Simulation summary

We ran PBEsol+DMFT at 600 K on CsMnCl3 in P63/mmc, #194 (double counting: following, kelvin: 600) and found that its average long-lived magnetic moment of the Mn atoms from DMFT is 4.8 μB.